Calculated properties

## TiAu$_{2}$ (I4/mmm)
PBEsol+DMFT results
maximum long-time d-shell magnetic moment in the paramagnetic phase: 0.422 Bohr magnetons
maximum equal-time d-shell moment: 1.686 Bohr magnetons

## La$_{3}$Ni$_{2}$Ge$_{2}$ (Immm)
PET-OMat-S (machine-learned potential) results
formation energy per atom: -0.66 eV/atom

## GaAlSSe$_{2}$(010) surface (Cc), 17.2 Å film
HSE12s+SOC results
calculated band gap: 3.01 eV

## InGaSTe (P-6m2), Bi substituting for Te, 1 in 8
r2SCAN+D3(BJ) results
remark: doubtful: the moment doesn't fit the electron count, so bands are partly filled on this k-mesh
calculated HOMO-LUMO gap: 0.000 eV

## CdSn$_{4}$Te$_{5}$(110) surface (I4/mmm), 9.4 Å film
DFT (PBEsol) results
specific surface energy: 0.27 J/m²

## Al$_{3}$Sc$_{6}$In$_{2}$GaN$_{12}$ (P$\bar{1}$)
r2SCAN+rVV10 results
remark: doubtful: it includes the strain energy of another functional's geometry
formation energy per atom: -1.45 eV/atom

## Al$_{10}$As$_{5}$P$_{3}$Sb$_{2}$ (Pm)
DFT (r2SCAN) results
remark: doubtful: it includes the strain energy of another functional's geometry
formation energy per atom: -0.24 eV/atom

## MgSnO$_{2}$ (Pmm2), 2D sheet, 2 layers
hybrid DFT (HSE06) results
calculated direct band gap: 2.251 eV

## SrMg$_{6}$Ge$_{2}$ (P4/mmm), substitutional Zn impurity at the Ge site, 1 in 8
MS-B86bl results
D(E) averaged from about 0.4 eV below to about 0.4 eV above E$_{F}$: 0.325 states/eV per atom

## Mg$_{2}$ZrRh (C2/m)
SCAN+rVV10 results
D(E) averaged from about 0.4 eV below to about 0.4 eV above E$_{F}$: 0.516 states/eV per atom

## UCo$_{3}$ (C2/m), substitutional Rh impurity at the Co site (site 1 of 3), 1 in 27
DFT (r2SCAN) results
D(E) averaged from about 0.4 eV below to about 0.4 eV above E$_{F}$: 1.473 states/eV per atom

## V$_{2}$Te$_{3}$ (R$\bar{3}$c), neutral antisite Te on the vanadium sublattice, 30-atom cell
DFT (PBEsol) results
D(E) averaged from about 0.4 eV below to about 0.4 eV above E$_{F}$: 0.750 states/eV per atom
degree of spin polarisation around E$_{F}$: 4.46 %
total spin magnetic moment of the cell: 1.469 Bohr magnetons
maximum site-projected spin moment: 1.722 Bohr magnetons

## Hf$_{2}$ZrIn$_{3}$, (010) surface slab, about 13 Å thick ({110} on the underlying tetragonal axes), with Ga for the outermost In
optB88-vdW results
D(E) averaged from about 0.2 eV below to about 0.2 eV above E$_{F}$: 0.680 states/eV per atom

## MgCd4Se5, (010) film, about 9 Å thick ({110} on the underlying cubic axes)
PBEsol+D3 results
E$_{vac}$ − E$_{VBM}$: 5.88 eV

## Ta$_{5}$RhPt$_{4}$(110) surface (P4/mmm), 7.9 Å film
hybrid DFT (HSE06) results
remark: doubtful: it includes the strain energy of another functional's geometry
specific surface energy: 2.89 J/m²

## Co$_{2}$AgAl (P$\bar{6}$m2), substitutional Pb impurity at the Ag site, 1 in 9
DFT (PBEsol) results
remark: doubtful
total spin magnetic moment of the cell: 15.26 Bohr magnetons